Computed values

1. the transition state of the gas-phase abstraction ScCl3 + SiH3 → ScCl2 + SiH3Cl, doublet path: ωB97X-D3(BJ) magnitude of the imaginary frequency 112 cm-1, Sc-Si distance (additional bond between the two reactants) 2.84 Å, Sc-Si Mayer bond order (additional bond between the two reactants) 0.43, total Hirshfeld charge on the first reactant's atoms -0.17 e, net spin population on the first reactant's atoms 0.70
2. free-standing (-111) slab of monoclinic (P21/c) Hf0.5Zr0.5O2 with 3 cation layers, Hf and Zr ordered on alternate planes, bare slab with its in-plane cell relaxed, areas taken before relaxation: HSE06 on r2SCAN+rVV10 geometries (remark: this method missed its lab check; the k-mesh can miss a band edge) ionisation energy (from the bulk band edge, mean of both faces) 7.90 eV
3. an extra Rh atom in amorphous SiO2, charge 0, mean over cells: HSE06 on r2SCAN geometries (remark: not checked against measurements; a learned potential made the glass) barrier to migrate 10 Å from its lowest site 1.05 eV
4. atomic F adsorbed on hydroxylated rutile SnO2(110), with 4.7 terminal OH and 4.7 bridging OH per nm², areal density of adsorbates: 0.78 nm⁻²: HSE06-D3//r2SCAN+rVV10 (remark: not checked against measurements; depends on the slab's thickness; at best metastable, as a reacted form is lower in r2SCAN+rVV10) adsorption energy (negative if bound) -0.95 eV, adsorption energy (against half a free F2 molecule) -0.17 eV
5. amorphous In-Ga-Zn oxide (In:Ga:Zn = 1:3:6), Zn atom (bonded to 4 O; to 5 O without the defect; 2.88 Å from the defect) at an O vacancy holding one H (charge +1; as H on metal; the missing O was bonded to 1 Ga and 3 Zn; nearest metals Zn at 1.7 Å, Zn at 1.9 Å, Zn at 2.2 Å, Ga at 2.9 Å and Zn at 2.9 Å): HSE06 on r2SCAN geometries (remark: such values missed their lab check; a learned potential made the glass) quadrupole coupling C_Q of ⁶⁷Zn 45.4 MHz
6. polar o-HfO2 with 6.25% of the cations replaced by Y and 1.56% of the O sites left vacant as compensation, (111) film, +3% epitaxial strain, one Hf30Y2O63 SQS supercell: r2SCAN+rVV10 density 9.806 g/cm³, effective polar phonon frequency 257 cm-1
7. reduction half-cell [AuCl(OH)(H2O)2]⁺ + 2 e⁻ ⇌ [AuCl(OH)]⁻ + 2 H2O (aqueous): PBE0-D3(BJ)/SMD//B3LYP-D4 with 12 explicit outer waters (remark: the method's mean absolute error on like measurements is 0.19 V) standard reduction potential vs SHE 1.17 V
8. isolated Cr⁰–Kr⁰ atom pair, lowest-energy electronic solution found, classical scattering integral over the repulsive part of the pair potential, Cr impact on Kr at rest, energy as E_lab: scalar-relativistic r2SCAN (remark: not checked against measurements) nuclear stopping cross section (at 162 eV) 311 eV Å², nuclear stopping cross section (at 486 eV) 563 eV Å², nuclear stopping cross section (at 1620 eV) 977 eV Å², nuclear stopping cross section (at 4861 eV) 1440 eV Å²
9. amorphous InGaZnO4 of low density (5.53 g/cm³), O atom (bonded to 2 In, 1 Ga and 1 Zn; 3.53 Å from the defect) at an O vacancy (charge +2; the missing O was bonded to 2 In and 2 Zn; nearest metals In at 2.0 Å, Zn at 2.5 Å, In at 2.6 Å, Zn at 3.1 Å and Zn at 3.3 Å): DFT-r2SCAN (remark: not checked against measurements; a learned potential made the glass; includes a lasting rearrangement of the glass; without the cell's charged background, about 0.2 eV higher per unit of positive charge; with the core hole its sign may differ) initial-state O 1s binding-energy shift (relative to its element's mean in the defect-free film) 0.69 eV, initial-state O 1s binding-energy shift (relative to the same atom without the defect) -0.17 eV
10. Gd-doped antipolar orthorhombic Pbca ZrO2 with 6.25% Gd on the cation sites and 1.56% charge-compensating O vacancies on the O sites, on a (001) polar-phase template at +3% epitaxial strain, in its own energetically favored orientation, one Zr30Gd2O63 quasirandom configuration: HSE06 on r2SCAN+rVV10 geometries (remark: not checked against measurements) energy relative to the polar Pca21 film -9.6 meV per formula unit
11. zinc blende AlN with Mg on 16.7% of the cation sites and Hf on 16.7% of the cation sites, stress-free, one quasi-random Al32Mg8Hf8N48 cell: r2SCAN+rVV10 (remark: not checked against measurements) energy relative to the wurtzite phase 58.7 meV per formula unit
12. pre-reaction complex of the gas-phase protolysis NbF5 + (CH3)3CNH2 → Nb((CH3)3CNH)F4 + HF, total electron spin 0: PW6B95-D3(BJ)//ωB97X-D3(BJ) (remark: not checked against measurements) enthalpy at 298 K relative to the separated reactants -127.4 kJ/mol
13. ZrO2 glass, one He atom, energetically preferred site in one glass model, centered 2.38 Å from the nearest atom of the unperturbed network, closest approach He–O at 2.41 Å, guest at rest: r2SCAN+rVV10 (remark: a learned potential made the glass) harmonic wavenumber of the guest with the glass held still (highest mode) 380 cm-1, harmonic wavenumber of the guest with the glass held still (2nd highest mode) 290 cm-1, harmonic wavenumber of the guest with the glass held still (3rd highest mode) 150 cm-1
14. amorphous oxide of In and Ga in the atomic ratio 1:2, O atom (bonded to 1 In and 2 Ga; 3.02 Å from the defect) at interstitial H (charge -1; as H on metal; nearest metals Ga at 1.5 Å, Ga at 2.2 Å, Ga at 2.8 Å, Ga at 3.1 Å and Ga at 3.7 Å): DFT-r2SCAN (remark: not checked against measurements; a learned potential made the glass; usually not the lowest form at this charge; includes a lasting rearrangement of the glass; without the cell's charged background, about 0.2 eV higher per unit of positive charge; with the core hole its sign may differ) initial-state O 1s binding-energy shift (relative to its element's mean in the defect-free film) -0.17 eV, initial-state O 1s binding-energy shift (relative to the same atom without the defect) -0.28 eV
15. amorphous Al2O3 surface with 7.2 F atoms per nm², reaction F* + aniline → NHPh* + HF, surface cell area 1.11 nm²: r2SCAN+rVV10 (remark: one patch of a glass that a learned potential made; the slab has a lower form) length of the new N-Al bond in the product 1.81 Å
16. amorphous In2O3, O atom (bonded to 4 In; 2.66 Å from the defect) at an O vacancy (charge +2; the missing O was bonded to 4 In; nearest metals In at 2.3 Å, In at 2.5 Å, In at 2.5 Å, In at 2.6 Å and In at 3.1 Å): HSE06 on r2SCAN geometries (remark: such values missed their lab check; a learned potential made the glass) quadrupole coupling C_Q of ¹⁷O -3.26 MHz